DFT results

According to rev-vdW-DF2, the band of the bend of OH bonded to Mo (one mode per cell) at the reacting site before the step O-MoCl3(OH)* + H2O → O-MoCl2(OH)2* + HCl (earlier: MoCl5 binds at O-H and loses Cl as HCl, then H2O replaces the grafted group's Cl with OH, releasing HCl) on (101) surface of α-cristobalite SiO2 with 4.9 Q³ silanols/nm² (1.6 nm² supercell) (remark: such values missed their lab check in r2SCAN+rVV10) has a harmonic wavenumber of 1109 cm-1.